Calculated properties

## bare TiN (100) substrate, surface N atom (bonded to 5 Ti, and to Ti of the adsorbate; level with the adsorbate-free surface's top heavy atom) beside the adsorbed product of the step TiCl3* → TiCl2* + Cl* (earlier: TiCl4 dissociates at its bond to Cl), coverage 0.86 per nm²
r2SCAN+rVV10 results
remark: the product may have lower forms
minimum N–Ti bond length: 2.05 Å
longest N-Ti bond distance: 2.20 Å
N–Ti(ads) bond length: 1.88 Å